Within r2SCAN+rVV10, the reaction [C4H9S]* + MoO2Cl2 → Cl* + [C4H9S]MoO2Cl* at a full inhibitor layer of butanethiol (bound by BuSH → C4H9S* + ½ H2; 6.1 per nm²) on bare W(110) slab (simulation cell cross-section 1.48 nm²) (remark: not checked against measurements) is found to have a reaction energy from the separated reactants to the adsorbed products of -1.32 eV and a net reaction energy with reactants and products at infinite separation of 2.37 eV.
Within transition-state theory on optB88-vdW//r2SCAN+rVV10, the reaction [C4H7O]* + HfCl4 → Cl* + [C4H7O]HfCl3* at a full inhibitor layer of butanal (bound by butanal → C4H7O* + ½ H2; 5.6 per nm²), less one molecule per cell, on bare TiN(100) (1.78 nm² cell, gas at 10 Pa) (remark: not checked against measurements; from a constrained structure, not a true saddle; the rate leaves out the wait in a deeper state, so may be far too fast; the top may be a constrained point on the way into the layer; the top of the way in, as none of the reaction's own was located; with estimated vibrations) is found to have an Arrhenius parameter E_a for the rate constant from the adsorbed state at 250 °C of 0.15 eV and a log10 of the fraction of impinging molecules that react at 250 °C of -2.2.
Within optB88-vdW//r2SCAN+rVV10, the reaction Ru(acac)2(CO)2 → C12H13O6Ru* + H* (by C-H scission; Ru(acac)2(CO)2 = bis(acetylacetonato)dicarbonylruthenium) on bare Co(0001) slab (simulation cell cross-section 1.47 nm²) (remark: not checked against measurements) is found to have a reaction energy from the separated reactants to the adsorbed products, with the surface annealed of -2.04 eV.
H2 adsorbed on methylated amorphous SiO2 (a model of SiOCH), with 2.8 Si-CH3 and 1.4 OH per nm², carrying the product of O-H* + Mo(NMe2)4 → O-Mo(NMe2)3* + HNMe2 (simulation cell cross-section 1.45 nm²) was studied in r2SCAN+rVV10 (remark: a bond of the adsorbed molecule is much longer than in the gas; one patch of a glass that a learned potential made; the slab may have a lower form), where its supercell dipole moment change due to adsorption, positive when the positive end points to the vacuum equals -0.04 e Å, its zero-point vibrational energy correction to E_ads equals 0.19 eV and its entropy of adsorption in the harmonic approximation at 250 °C and 1 bar equals -133 J/(mol K).
Within transition-state theory on HSE06-D3(BJ)//r2SCAN+rVV10, the reaction O-H* + Ru(EtCp)2 → O-Ru(EtCp)* + EtCpH (Ru(EtCp)2 = bis(ethylcyclopentadienyl)ruthenium) at a full inhibitor layer of (dimethylamino)trimethylsilane (bound by SiMe3(NMe2) + H* → SiC3H9* + C2H7N; 3.1 per nm²) on hydroxyl-covered (-111) face of monoclinic-phase HfO2 with 2.3 singly coordinated and 2.3 bridging OH species per nm² (lateral cell area 1.31 nm², under 10 Pa of gas) (remark: not checked against measurements; crowded by its periodic images; from a constrained structure, not a true saddle; the final products' energy is unknown; with estimated vibrations) is found to have a log10 of the site-normalised net rate (s⁻¹) at 150 °C, parallel reactions not considered of -69.4, a log10 of the site-normalised net rate (s⁻¹) at 250 °C, parallel reactions not considered of -56.3 and a log10 of the site-normalised net rate (s⁻¹) at 350 °C, parallel reactions not considered of -47.5.
Within HSE06-D3(BJ)//r2SCAN+rVV10, the reaction N-H* + HfCp(NMe2)3 → N-Hf(C5H5)(NMe2)2* + HNMe2 (HfCp(NMe2)3 = (cyclopentadienyl)tris(dimethylamido)hafnium) at a full inhibitor layer of octylphosphonic acid (bound by OctPO3H2 + NH2* → PC8H18O3* + NH3; 4.3 per nm²) on amorphous Si3N4, surface groups: 4.3 NH2/nm² + 4.3 NH/nm² (simulation cell cross-section 1.16 nm²) (remark: not checked against measurements; from a constrained structure, not a true saddle; its edge-sharing tetrahedra may be unusually reactive; one patch of a glass that a learned potential made; other bonds change too; the slab has a lower form) is found to have a transition-state energy relative to the separated reactants of 14.18 eV, an activation energy from the adsorbed state of 14.80 eV and a shift of the transition-state energy by the inhibitor, inhibited less uninhibited surface, each at its best site of 14.78 eV.
Within optB88-vdW//r2SCAN+rVV10, the reaction Ru(tmm)(CO)3 → C7H5O3Ru* + H* (by C-H scission; Ru(tmm)(CO)3 = tricarbonyl(trimethylenemethane)ruthenium) at a full inhibitor layer of 1,3-diisopropylimidazol-2-ylidene (bound by IiPr → C9H15N2* + ½ H2; 1.9 per nm²) on bare Ru(0001) slab (simulation cell cross-section 1.57 nm²) (remark: not checked against measurements; the inhibitors move aside, over an unknown barrier) is found to have a transition-state energy relative to the separated reactants of 0.81 eV, an activation energy from the adsorbed state of 1.39 eV, a shift of the transition-state energy by the inhibitor, inhibited less uninhibited surface, each at its best site of 3.53 eV and a reaction energy from the separated reactants to the adsorbed products of 0.17 eV.
The reaction MoF6 → MoF5* + F* on bare Ir(111) slab (lateral cell area 1.02 nm², under 10 Pa of gas) was studied in transition-state theory on rev-vdW-DF2//r2SCAN+rVV10 (remark: this method missed its lab check on sticking probabilities; a higher saddle may lie on the way; the product is barely a minimum; the saddle may be that of another motion), where its log10 of the back-reaction rate constant in s⁻¹ at 250 °C equals 11.9.
Within optB88-vdW//r2SCAN+rVV10, the reaction [C2H3O2]* + MoO2Cl2 → Cl* + [C2H3O2]MoO2Cl* at a full inhibitor layer of acetic acid (bound by AcOH + OH* → C2H3O2* + H2O; 4.1 per nm²), less one molecule per cell, on amorphous MoO3 with 4.1 OH per nm² (a model of molybdenum's native oxide) (1.46 nm² cell) (remark: not checked against measurements; a structure isn't fully relaxed; from a constrained structure, not a true saddle; one patch of a glass that a learned potential made; the reference layer relaxed to a lower form) is found to have a transition-state energy relative to the separated reactants of -0.15 eV and an activation energy from the adsorbed state of 0.53 eV.
Within r2SCAN+rVV10, the reaction Al(iBu)3 → Al(iBu)2* + iBu* (Al(iBu)3 = triisobutylaluminium) on bare Cu(111) slab (simulation cell cross-section 1.48 nm²) (remark: not checked against measurements) is found to have a reaction energy from the separated reactants to the adsorbed products of -1.92 eV.
Within r2SCAN+rVV10, a full inhibitor layer of aniline (bound by aniline → C6H6N* + ½ H2) on Mo(110)-(2×1)-O (0.5 ML, threefold hollow sites) (inhibitor coverage 3.9 nm⁻² (molecules), 1.82 nm² cell) is found to have a largest pinhole diameter after desorption of the least strongly bound molecule of 2.1 Å, a vdW surface coverage fraction of 0.95, a largest opening diameter of 1.2 Å and a mean h_top of the molecules, measured from the surface of 5.0 Å.
Within ωB97M-V//r2SCAN+rVV10, the reaction O-[C10H23Si]* + MoO2Cl2 → O-MoOCl2(O[C10H23Si])* at a full inhibitor layer of (dimethylamino)dimethyl(octyl)silane (bound by SiMe2(nOct)(NMe2) + H* → SiC10H23* + C2H7N; 2.7 per nm²) on OH-terminated amorphous Al2O3 (7.2 OH nm⁻²) (simulation cell cross-section 1.11 nm²) (remark: not checked against measurements; one patch of a glass that a learned potential made; the slab has a lower form) is found to have a reaction energy from the separated reactants to the adsorbed products of -1.01 eV.
Within transition-state theory on r2SCAN+rVV10, tetrakis(ethylmethylamido)hafnium adsorbed on OH/H-terminated Si(100)-(2×1) (one of each per dimer, all OH on the same side of the dimer row) (lateral cell area 1.18 nm², under 10 Pa of gas) (remark: not checked against measurements; crowded by its periodic images) is found to have a log10 θ_eq of the intact molecule at 250 °C, neglecting reactions of -6.7.
Within transition-state theory on r2SCAN+rVV10, the reaction Mo(PhEt)2 → Mo(PhEt)* + PhEt (Mo(PhEt)2 = bis(ethylbenzene)molybdenum) on AlN(0001), with NH2 on three in four of the top Al atoms and NH3 on the rest (1.00 nm² cell, gas at 10 Pa) (remark: this method missed its lab check on sticking probabilities; a higher saddle may lie on the way; a lower path may exist; an unconfirmed saddle; from a constrained structure, not a true saddle; the polar slab has an unscreened field) is found to have an Arrhenius parameter E_a for the rate constant from the adsorbed state at 250 °C of 2.00 eV, a log10 of the prefactor of the reaction from the adsorbed state in s⁻¹ at 250 °C of 14.2 and a log10 of the first-order rate constant for reaction of the adsorbed species, in s⁻¹, at 250 °C of -5.0.
The reaction Ru(PhEt)(Et-chd) → Ru(PhEt)* + Et-chd (Ru(PhEt)(Et-chd) = (1-ethyl-1,4-cyclohexadiene)(ethylbenzene)ruthenium) on amorphous Si2N2O with 1.7 NH2, 3.4 OH and 3.4 NH per nm² (1.18 nm² cell, gas at 10 Pa) was studied in transition-state theory on r2SCAN+rVV10 (remark: this method missed its lab check on sticking probabilities; a lower path may exist; an upper limit; from a constrained structure, not a true saddle; its edge-sharing tetrahedra may be unusually reactive; one patch of a glass that a learned potential made; the slab has a lower form; with estimated vibrations), where its log10 of the site-normalised net rate (s⁻¹) at 150 °C, parallel reactions not considered equals -22.8, its log10 of the site-normalised net rate (s⁻¹) at 250 °C, parallel reactions not considered equals -18.8, its log10 of the site-normalised net rate (s⁻¹) at 350 °C, parallel reactions not considered equals -16.2 and its log10 of the site-normalised net rate (s⁻¹) at 450 °C, parallel reactions not considered equals -14.2.
Within transition-state theory on optB88-vdW//r2SCAN+rVV10, the reaction RuCp2 → C10H9Ru* + H* (by C-H scission; RuCp2 = bis(cyclopentadienyl)ruthenium) on bare WC(0001), ending in W (0.88 nm² cell, gas at 10 Pa) (remark: r2SCAN+rVV10 missed its lab check on sticking probabilities; a lower, reacted state exists; the adsorbed molecule has a nearly broken bond; the saddle may be that of another motion) is found to have an Arrhenius parameter E_a for the rate constant from the adsorbed state at 250 °C of 0.38 eV and a log10 of the first-order rate constant for reaction of the adsorbed species, in s⁻¹, at 250 °C of 9.3.